Simulation summary

La3CuN3 [P4/mmm]; DFT-r2SCAN (remark: metallic, and in good metals electrons carry most of the heat); electronic thermal conductivity LσT at 300 K (Wiedemann–Franz): 27 W/m·K; Pugh's ratio B/G: 1.92; longitudinal wave velocity: 5.43 km/s; speed of sound (transverse waves): 3.01 km/s; average speed of sound: 3.35 km/s; Debye temperature (ΘD): 383 K; κ_min: 0.94 W/m·K
Ti3VC2P2 [P3m1]; DFT-r2SCAN (remark: metallic, and in good metals electrons carry most of the heat); electronic thermal conductivity LσT at 300 K (Wiedemann–Franz): 17 W/m·K; Pugh's ratio B/G: 1.47; longitudinal wave velocity: 9.03 km/s; speed of sound (transverse waves): 5.40 km/s; average speed of sound: 5.97 km/s; Debye temperature (ΘD): 773 K; κ_min: 2.1 W/m·K
Pd2In3 [P-3m1]; DFT-r2SCAN (remark: metallic, and in good metals electrons carry most of the heat); electronic thermal conductivity LσT at 300 K (Wiedemann–Franz): 84 W/m·K; Pugh's ratio B/G: 2.42; longitudinal wave velocity: 4.21 km/s; speed of sound (transverse waves): 2.17 km/s; average speed of sound: 2.43 km/s; Debye temperature (ΘD): 267 K; κ_min: 0.65 W/m·K
LaSc2O4 [Cmcm]; DFT-r2SCAN (remark: metallic, and in good metals electrons carry most of the heat); electronic thermal conductivity LσT at 300 K (Wiedemann–Franz): 13 W/m·K; Pugh's ratio B/G: 1.94; longitudinal wave velocity: 7.27 km/s; speed of sound (transverse waves): 4.01 km/s; average speed of sound: 4.47 km/s; Debye temperature (ΘD): 570 K; κ_min: 1.6 W/m·K
YPtAg [Cmcm]; DFT-r2SCAN (remark: metallic, and in good metals electrons carry most of the heat); electronic thermal conductivity LσT at 300 K (Wiedemann–Franz): 48 W/m·K; Pugh's ratio B/G: 3.21; longitudinal wave velocity: 3.83 km/s; speed of sound (transverse waves): 1.80 km/s; average speed of sound: 2.02 km/s; Debye temperature (ΘD): 221 K; κ_min: 0.55 W/m·K
TmOs2Si2 [I4/mmm]; DFT-r2SCAN (remark: metallic, and in good metals electrons carry most of the heat); electronic thermal conductivity LσT at 300 K (Wiedemann–Franz): 37 W/m·K; Pugh's ratio B/G: 2.10; longitudinal wave velocity: 4.98 km/s; speed of sound (transverse waves): 2.69 km/s; average speed of sound: 3.00 km/s; Debye temperature (ΘD): 351 K; κ_min: 0.89 W/m·K
CaCo2P2 [I4/mmm]; DFT-r2SCAN (remark: metallic, and in good metals electrons carry most of the heat); electronic thermal conductivity at 300 K from the Wiedemann–Franz law (PBEsol): 37 W/m·K; Pugh's ratio B/G: 1.15; longitudinal wave velocity: 6.44 km/s; speed of sound (transverse waves): 4.09 km/s; average speed of sound: 4.50 km/s; Debye temperature (ΘD): 555 K; κ_min: 1.4 W/m·K
TiNb5Ir2 [P-4m2]; DFT-r2SCAN (remark: metallic, and in good metals electrons carry most of the heat); electronic thermal conductivity LσT at 300 K (Wiedemann–Franz): 32 W/m·K; Pugh's ratio B/G: 2.14; longitudinal wave velocity: 5.77 km/s; speed of sound (transverse waves): 3.10 km/s; average speed of sound: 3.46 km/s; Debye temperature (ΘD): 402 K; κ_min: 1.0 W/m·K
VPtAl2 [P4/mmm]; DFT-r2SCAN (remark: metallic, and in good metals electrons carry most of the heat); electronic thermal conductivity LσT at 300 K (Wiedemann–Franz): 50 W/m·K; Pugh's ratio B/G: 2.00; longitudinal wave velocity: 5.57 km/s; speed of sound (transverse waves): 3.05 km/s; average speed of sound: 3.40 km/s; Debye temperature (ΘD): 415 K; κ_min: 1.1 W/m·K
Ti2Ge [I4/mcm]; DFT-r2SCAN (remark: metallic, and in good metals electrons carry most of the heat); electronic thermal conductivity LσT at 300 K (Wiedemann–Franz): 26 W/m·K; Pugh's ratio B/G: 1.39; longitudinal wave velocity: 6.86 km/s; speed of sound (transverse waves): 4.16 km/s; average speed of sound: 4.59 km/s; Debye temperature (ΘD): 541 K; κ_min: 1.3 W/m·K
Ho2NiGe6 [Amm2]; DFT-r2SCAN (remark: metallic, and in good metals electrons carry most of the heat); electronic thermal conductivity LσT at 300 K (Wiedemann–Franz): 19 W/m·K; Pugh's ratio B/G: 1.45; longitudinal wave velocity: 4.71 km/s; speed of sound (transverse waves): 2.82 km/s; average speed of sound: 3.12 km/s; Debye temperature (ΘD): 349 K; κ_min: 0.81 W/m·K
MgZnSn [F-43m]; DFT-r2SCAN (remark: metallic, and in good metals electrons carry most of the heat); electronic thermal conductivity LσT at 300 K (Wiedemann–Franz): 50 W/m·K; Pugh's ratio B/G: 1.88; longitudinal wave velocity: 4.28 km/s; speed of sound (transverse waves): 2.39 km/s; average speed of sound: 2.66 km/s; Debye temperature (ΘD): 284 K; κ_min: 0.65 W/m·K
Zr3NiRhIrAl3 [P-6]; DFT-r2SCAN (remark: metallic, and in good metals electrons carry most of the heat); electronic thermal conductivity LσT at 300 K (Wiedemann–Franz): 17 W/m·K; Pugh's ratio B/G: 2.47; longitudinal wave velocity: 5.64 km/s; speed of sound (transverse waves): 2.89 km/s; average speed of sound: 3.24 km/s; Debye temperature (ΘD): 377 K; κ_min: 0.97 W/m·K
Ni6Ge2Si [P-62m]; DFT-r2SCAN (remark: metallic, and in good metals electrons carry most of the heat); electronic thermal conductivity at 300 K from the Wiedemann–Franz law (PBEsol): 44 W/m·K; Pugh's ratio B/G: 3.40; longitudinal wave velocity: 5.56 km/s; speed of sound (transverse waves): 2.55 km/s; average speed of sound: 2.88 km/s; Debye temperature (ΘD): 379 K; κ_min: 1.2 W/m·K
BaAu2 [P6/mmm]; DFT-r2SCAN (remark: metallic, and in good metals electrons carry most of the heat); electronic thermal conductivity LσT at 300 K (Wiedemann–Franz): 39 W/m·K; Pugh's ratio B/G: 2.81; longitudinal wave velocity: 2.70 km/s; speed of sound (transverse waves): 1.33 km/s; average speed of sound: 1.49 km/s; Debye temperature (ΘD): 145 K; κ_min: 0.32 W/m·K
ErHg3 [P6_3/mmc]; DFT-r2SCAN (remark: metallic, and in good metals electrons carry most of the heat); electronic thermal conductivity LσT at 300 K (Wiedemann–Franz): 30 W/m·K; Pugh's ratio B/G: 4.08; longitudinal wave velocity: 2.62 km/s; speed of sound (transverse waves): 1.13 km/s; average speed of sound: 1.27 km/s; Debye temperature (ΘD): 133 K; κ_min: 0.34 W/m·K